compound & case & method & remark & Si-29 contact hyperfine constant [MHz] & ²⁹Si anisotropic HFCC A$_{aniso}$ (A∥ = A$_{iso}$ + 2A_aniso) [MHz] \\
\hline
c-silicon & As–Zn complex (AsSi–ZnSi), charge 0, spin 1/2, about Cs symmetry, nucleus: Si with 4 Si at 2.36 to 2.37 Å, 2.36 Å from the atom with the most spin, mean of 2 alike & HSE & the isotropic part lacks core polarization & -8.92 & -5.33 \\